According to HSE06, the (100) surface of Ag4Zn5 [I4/mmm] (8.2 Å film) has a calculated electronic band gap of 0.0 eV.
According to r2SCAN, Sr3MnSnO7 [I4mm, no. 107] (remark: not the ground state) has a magnetization M of 0.3 Bohr magnetons per atom.
According to mBEEF, a 2D form of NiTe [R3m, no. 160] (2L) has a density of states within about 0.2 eV of the Fermi energy of 0.710 states/eV per atom.
According to r2SCAN, the Zn_Ga defect in MnGa2SbO8 [Cmmm, no. 65] (substitution level 1/4) has a density of states within about 0.4 eV of the Fermi energy of 0.378 states/eV per atom, an electron spin polarization in an energy window around E_F of 69.66 %, a net magnetic moment of the simulation cell (spin only) of 3.008 μB and a largest local magnetic moment (spin contribution) of 2.378 μB.